Computed values

Within r2SCAN+SOC, hexagonal Co3SiU2 (P63/mmc, No. 194) is found to have a density of states within about 0.4 eV of the Fermi energy of 1.122 states/eV per atom, a largest local magnetic moment (spin contribution) of 0.862 Bohr magnetons and a magnitude of the largest atomic orbital magnetic moment of 0.303 Bohr magnetons. A Mn atom occupying a Si lattice site in A15 Nb3Si (Pm-3n, No. 223) (25% Mn) was studied in HSE06, where its density of states within about 0.4 eV of the Fermi energy equals 0.681 states/eV per atom. A Re atom occupying a Pd lattice site (site 2 of 2) in D022 Pd3Ta (6.67% Re) was studied in PBEsol, where its density of states within about 0.4 eV of the Fermi energy equals 0.568 states/eV per atom. Within BEEF-vdW, Mg2Zn3Ga4 (Fmmm) is found to have a density of states within about 0.4 eV of the Fermi energy of 0.341 states/eV per atom. A Ga atom occupying a Hg lattice site in trigonal GeHgSe (P3m1, No. 156) (25% Ga) was studied in WC, where its density of states within about 0.4 eV of the Fermi energy equals 0.298 states/eV per atom. Ag substituting for Pd (11-fold site) in hexagonal Pd2Ge (P-62m) (8.33% Ag) was studied in optB88-vdW, where its density of states within about 0.4 eV of the Fermi energy equals 0.198 states/eV per atom. A neutral Co-on-Mn antisite (next to 4 Co and 4 Ni) in Mn4Co3Ni (P4/mmm) (32-atom cell) was studied in PBEsol, where its density of states within about 0.4 eV of the Fermi energy equals 0.963 states/eV per atom, its spin polarization ratio near the Fermi energy equals 34.32 %, its net μ_spin per cell equals 64.83 Bohr magnetons and its largest local magnetic moment (spin contribution) equals 3.120 Bohr magnetons. Within optPBE-vdW, a vanadium atom occupying a Mn lattice site in Cu3Au-type MnNi3 (1 in 8) is found to have a density of states within about 0.4 eV of the Fermi energy of 1.049 states/eV per atom, a spin polarization ratio near the Fermi energy of 9.77 % and a largest local magnetic moment (spin contribution) of 3.274 Bohr magnetons. Within mBEEF, orthorhombic Ag5AuIn2 (Pbam, No. 55) is found to have a density of states within about 0.4 eV of the Fermi energy of 0.277 states/eV per atom. Within HSEsol, rhombohedral BBa2GePt6 (R-3m, No. 166) is found to have a density of states within about 0.4 eV of the Fermi energy of 0.214 states/eV per atom. A Mn atom occupying a Ru lattice site in hexagonal GaMg2Ru (P63/mmc, No. 194) (1 in 8) was studied in AM05, where its density of states within about 0.4 eV of the Fermi energy equals 0.600 states/eV per atom, its spin polarization ratio near the Fermi energy equals -8.15 %, its net μ_spin per cell equals 2.9 Bohr magnetons and its largest local magnetic moment (spin contribution) equals 3.221 Bohr magnetons. A neutral O vacancy (next to 1 Fe) in Ba3ScFe2O9 (P-3m1) (30-atom cell) was studied in r2SCAN, where its density of states within about 0.4 eV of the Fermi energy equals 0.054 states/eV per atom, its spin polarization ratio near the Fermi energy equals 82.18 %, its net μ_spin per cell equals 16 Bohr magnetons and its largest local magnetic moment (spin contribution) equals 3.621 Bohr magnetons. Within optB86b-vdW, an Au atom occupying a Cu lattice site in trigonal CuMg6Pd2 (P-3m1, No. 164) (1 in 4) is found to have a density of states within about 0.4 eV of the Fermi energy of 0.330 states/eV per atom. Within PBEsol, a neutral vacancy on the Hf sublattice (next to 5 Co, 7 Cr and 4 Hf) in orthorhombic CoCrHf (Amm2, No. 38) (36-atom cell) is found to have a density of states within about 0.4 eV of the Fermi energy of 1.142 states/eV per atom. A neutral vacancy on the Zn sublattice (site 2 of 2) in monoclinic Pd2SrZn (C2/m, No. 12) (36-atom cell) was studied in vdW-DF2, where its density of states within about 0.4 eV of the Fermi energy equals 0.341 states/eV per atom. monoclinic Ga2Ru8TaZr5 (P2/m, No. 10) was studied in MGGAC, where its density of states within about 0.4 eV of the Fermi energy equals 0.268 states/eV per atom.